Within transition-state theory on r²SCAN+rVV10 (no better than guessing on published processes), the initial uptake of MoCl5 after the inhibitor pyrrole (100 Pa; a full layer wherever it stays) on Mo(110) (clean) vs. a-SiO2 (4.1 OH nm⁻²) (precursor pressure of 10 Pa) (remark: this method missed its lab check on sticking probabilities; first steps on ideal surfaces, not a film's selectivity; one patch of a glass that a learned potential made; the slab has a lower form; this approach missed its lab check on selectivity; uptake on Mo(110) is rough; uptake on SiO2 is rough) is found to have a log10 of the uptake rate on Mo(110) over that on SiO2 (250 °C) of 1.0 and a log10 of the uptake rate on Mo(110) over that on SiO2 (400 °C) of 0.8.